Q: What does HSE06 ΔSCF on r2SCAN+rVV10 geometries give for an N atom (bonded to N and O) of intact adsorbed N2O on bare AlN(10-10) (coverage 1.08 per nm²) (remark: not checked against measurements; less sure, as electrons probably drifted into a level that the hole pulls down)?
A: The core-level N 1s binding-energy shift (relative to N bonded to N and O in gaseous N2O) is -7.13 eV.